Simulation summary

mBEEF gives a strontium-for-barium substitution in Ba2Cu6P3 [P-62m] (1 in every 6 substituted) (remark: doubtful: it includes the strain energy of another functional's geometry) a substitution energy of 0.24 eV.

HSE06 hybrid DFT gives the (10-11) surface of Ni3In2 [P63/mmc] (8.5 Å film) (remark: doubtful: it includes the strain energy of another functional's geometry) a γ_surf of 1.30 J/m^2.

r2SCAN meta-GGA gives the (001) surface of Tl3ClBr2 [Immm] (13.7 Å film) a γ_surf of 0.16 J/m^2.

r2SCAN meta-GGA predicts that Ti3In [Pmmn] has an average volume per atom of 18.0 Å^3/atom.

HSE06 hybrid DFT gives a palladium-for-nickel substitution in MgIrNiGa [F-43m] (1 in every 8 substituted) (remark: doubtful: it includes the strain energy of another functional's geometry) a substitution energy of -0.84 eV.

SCAN gives MgCd3Te2Se2 [Cmm2] a harmonic average of the effective mass of holes over crystal directions of 0.284 m₀ and a ΔH_mix relative to MgCd3Te4 (P-43m) and MgCd3Se4 (P-43m) of 15.09 meV atom⁻¹.

r2SCAN meta-GGA gives a neutral La interstitial in La6IrTe2 [P31m] (27-atom cell, from the pure elements) a defect formation energy of 2.20 eV.

TM predicts that Pt5Au [P4/mmm] has a density of states within about 0.2 eV of the Fermi energy of 1.490 states/eV per atom.